Crystal  Space group  Theory  ω_log [meV]  Clean-limit London penetration depth [nm]  Superconducting coherence length in the clean limit [nm]  Spread of SC gap Δ(k) over the FS [%]  λ⟨ω²⟩ [meV²]
hafnium niobium carbide (HfNb2C3)  P-3m1, trigonal  PBEsol  31.9  45  134  16  1166